First-principles data

With strained cells' levels (r²SCAN, without spin-orbit coupling), we obtain for LaRbSe4 [P4/nbm] an electrons' deformation potential of 1.1 eV.